Task: estimate the DFT (LDA) result for MnPtNi2 [P4/mmm, no. 123] (remark: doubtful).
Answer: magnetic moment 1.03 μB/atom

Q: What does PET-MAD-S 1.6 (machine-learned potential) give for Y4Ag3Zn [P4/mmm, no. 123]?
A: The elastic constant C44 is 34.82 GPa, the Poisson's ratio (Hill average) is 0.305, the longitudinal speed of sound in a polycrystal is 4.002 km/s, the transverse speed of sound in a polycrystal is 2.121 km/s and the elastic Debye temperature is 245.9 K.